## LuOBr in R-3m, sheet, 2 layers
HSE06+D3 results
calculated direct band gap: 5.223 eV

## caesium selenide (Cs₂Se) in Fdd2
r2SCAN results
calculated direct band gap: 2.544 eV

## Cd₂Pb₄S₃Se₃ in C2/m
MS1 results
calculated direct band gap: 0.781 eV

## AlInO₃ in R3c, (112̄0) face, thickness t = 10.3 Å
PBEsol results
calculated direct band gap: 1.863 eV

## Pd₂Se₃ in Cmcm
revTPSS results
calculated direct band gap: 0.404 eV

## InSSbSe₂ in P3m1, 2D form, 2L
HSE06+D3(BJ) results
calculated direct band gap: 1.071 eV
directionally averaged hole effective mass (harmonic mean): 0.435 m₀

## rock-salt gallium(III) nitride, (110) face, thickness t = 13.4 Å
HSE12 results
calculated direct band gap: 1.364 eV
experiment: bulk GaN (P63mc): band gap = 3.5 eV (bulk)

## CdPb₄S₅ in Immm, (100) face, thickness t = 4.1 Å
PBEsol results
remark: doubtful: the cells may differ in a second way, such as a distortion that only some of them made, so their differences needn't come from the stated change
calculated direct band gap: 1.753 eV